With r2SCAN on r2SCAN+rVV10 geometries, we obtain for reacted acetylacetone (enol) (turned into C6H11O2 (with CH3 from the slab, on Si)) on α-cristobalite SiO2(101) surface with 2.4 OSi(CH3)3 and 2.4 OH groups per nm² (surface coverage 0.61 nm⁻²) (remark: one of several forms of this termination; other products may be lower) an E_vac(with adsorbate) − E_vac(without adsorbate) of -0.10 eV.
Calculations on an O atom (bonded to 1 In, 1 Ga and 1 Zn; to 1 In, 1 Ga and 2 Zn without the defect; 3.31 Å from the defect) at interstitial H (charge +1; as a hydroxyl; nearest metals In at 2.4 Å, In at 2.6 Å, Ga at 2.9 Å, Ga at 3.0 Å and Zn at 3.2 Å) in amorphous InGaZnO4 with a low mass density of 5.24 g cm⁻³ with LAK on r2SCAN geometries (remark: such values missed their lab check; a learned potential made the glass) yield a NQCC C_Q for ¹⁷O of 3.46 MHz.
Calculations on the reaction SiH3CH3(g) → SiH3* + CH3* (dissociative adsorption) at two bonded surface atoms (bare Si and bare Si) on Si(110) surface with all other surface sites capped by H (surface supercell of 1.25 nm²) with transition-state theory on RPBE//r2SCAN+rVV10 (remark: r2SCAN+rVV10 missed its lab check on barriers) yield a log10 of the reaction rate per free site in s⁻¹ from the gas at 1 Torr and 400 °C of -10.1, a log10 of the reaction rate per free site in s⁻¹ from the gas at 1 Torr and 600 °C of -7.4, a log10 of the reaction rate per free site in s⁻¹ from the gas at 1 Torr and 800 °C of -5.7 and a log10 of the reaction rate per free site in s⁻¹ from the gas at 1 Torr and 1000 °C of -4.5.
With RPBE//rev-vdW-DF2, we obtain for the cleavage of the N,N'-dimethylacetamidinate ligand from RuO(Me-amd) adsorbed on Ru(0001) (both fragments remaining adsorbed) (Me-amd: N,N'-dimethylacetamidinate) an activation energy (E_a) relative to the adsorbed reactant state of 0.07 eV.